DFT results

GaAl in Pm, neutral Al vacancy (next to 8 Al and 4 Ga), 32-atom cell by r2SCAN -> density of states within about 0.4 eV of the Fermi energy 0.335 states/eV per atom
monoclinic Ta4NbVC4 in #12 by revTPSS -> density of states within about 0.4 eV of the Fermi energy 0.375 states/eV per atom
monoclinic Mo4S4SeTe3 in #8, vanadium-for-Mo substitution (next to 4 S and 2 Se), 1/8 substitution by r2SCAN (remark: doubtful) -> calculated largest energy gap near the Fermi level 0.410 eV
hexagonal CaAgAs in #189 by PET-MAD-S 1.6 (machine-learned potential) -> ΔE_f -0.9 eV atom⁻¹
orthorhombic HfTiN(100) surface in #65, film 3.5 angstroms in thickness by PBEsol -> density of states within about 0.2 eV of the Fermi energy 0.771 states/eV per atom
AuCu2Sn in Ama2, (100) surface, 6.5 Å film by PBE -> density of states within about 0.2 eV of the Fermi energy 0.393 states/eV per atom
LiTiO2, (001) slab, roughly 8 Å in thickness, outermost Ti sites occupied by Ni by PBEsol -> magnetization M 0.2 μB/atom
delafossite silver indium oxide(11-20) surface in #166, film 8.2 angstroms in thickness by vdW-DF-cx (remark: doubtful: it includes the strain energy of another functional's geometry) -> surface energy γ 1.2 J/m2